DFT results

At the HSE06 level, BaSrTiSnO6 (P4/mmm, tetragonal) (2:2 superlattice) shows a calculated band gap of 3.1 eV.

According to PBE, Hg4TeSSe2 (P3m1, trigonal) (1:1 superlattice) has a compression modulus of 40 GPa.

At the PBE+D3(BJ) level, an isolated sheet of cadmium iodide (two stacked monolayers, same orientation, iodine above deeper-lying iodine) shows an electron affinity of 3.9 eV.

At the PET-OMat-S (machine-learned potential) level, ZrNbCN (P4/mmm, tetragonal) (1:1 superlattice) shows a ΔH_f of -1.1 eV atom⁻¹.

At the MACE-MPA-0 (machine-learned potential) level, HfTaNb2C4 (P-6m2, hexagonal) (1:1 superlattice) shows an atomic volume of 13 Å³ per atom.

At the PBE level, MnPtTeSe (Pmma, orthorhombic) (1:1 superlattice) (remark: not the ground state) shows a net spin moment of 0.8 μ_B/atom.

According to HSE06, a sheet of InTe (two layers, turned 180°, Te over In) has a calculated lowest direct bandgap of 1.701 eV.

According to Stillinger-Weber (force field), ZnCdSeTe (P3m1) (1 + 1 superlattice) has an atomic volume of 28 Å³ per atom.

At the rVV10 level, a sheet of PbGeSe2Te shows a ΔH_f of 0.0 eV atom⁻¹.

According to HSE06@PBE, an isolated sheet of CdInAlS4 (double layer, interlayer rotation 180°, S over a subsurface S site) has a calculated band gap of 1.9 eV.

At the PW91 level, InBN2 (P3m1) shows an effective mass of electrons of 0.15 m0.

At the PBE level, Hf3Zr3C2N2 (R3, rhombohedral) (1:1 superlattice) shows a ΔH_f of -1.2 eV atom⁻¹.